Computed values

Task: estimate the r2SCAN+rVV10 result for K₃Sm₂ErS₆ in #12.
Answer: electron effective mass 0.56 m_e

Q: What does r2SCAN+rVV10 give for C₇H₁₀OS₄Si in #2?
A: The electron effective mass is 3.00 m_e.

Task: estimate the r2SCAN+rVV10 result for CrS₆F₂ in #12.
Answer: electron effective mass 1.80 m_e

Q: What does r²SCAN give for CsCu₂F₇ in #15?
A: The electron effective mass is 27.00 m_e.

Q: What does r²SCAN give for Rb₄PuF₁₀ in #83?
A: The electron effective mass is 15.00 m_e.

Task: estimate the r2SCAN+U+rVV10 result for CuFeBr₄ in #20.
Answer: electron effective mass 7.40 m_e

Task: estimate the r2SCAN+rVV10 result for C₁₅H₁₂BrClN₂O₃ in #9.
Answer: electron effective mass 2.00 m_e

Task: estimate the r2SCAN+rVV10 result for ordered Mg₀.₅Cd₀.₅Cl₂ in #12.
Answer: electron effective mass 0.45 m_e

Task: estimate the r2SCAN+rVV10 result for BaAu₂Se₂ in #141.
Answer: electron effective mass 0.38 m_e

Q: What does r2SCAN+rVV10 give for Bi₅Ga₃Cl₁₂ in #167?
A: The electron effective mass is 4.80 m_e.

Task: estimate the r2SCAN+rVV10 result for C₆H₄Ag₂N₂O₅ in #14.
Answer: electron effective mass 15.00 m_e

Task: estimate the r²SCAN result for NaCuZnF₆ in #163.
Answer: electron effective mass 36.00 m_e

Task: estimate the r²SCAN result for Ca2NpO5 in Cmcm.
Answer: electron effective mass 5.40 m_e

Task: estimate the r²SCAN result for Cs2BiWO4(PO4) in Ibca.
Answer: electron effective mass 2.20 m_e

Q: What does r2SCAN+rVV10 give for CsNaTlBr₃ in #11?
A: The electron effective mass is 0.93 m_e.

Task: estimate the r2SCAN+rVV10 result for K₂Yb₂BiP in #99.
Answer: electron effective mass 0.84 m_e